Calculated properties

a mean-field microkinetic model on rev-vdW-DF2 (worse than guessing on published processes) run on thermal ALD of Pt on Pt(111) using Pt(acac)2 and H₂O₂, doses: 10 Pa for 2 s then 100 Pa for 10 s, with 5 s purges, acac: acetylacetonate (remark: this model missed its lab check; the model has no sink for the precursor's carbon, so any that stays limits growth; saturation is unsure, as dense layers rebuild the surface; self-limited growth) finished: net Pt gain per ALD cycle at a substrate temperature of 200 °C = 1.6 atoms/nm², net Pt gain per ALD cycle at a substrate temperature of 300 °C = 1.7 atoms/nm², net Pt gain per ALD cycle at a substrate temperature of 400 °C = 1.0 atoms/nm²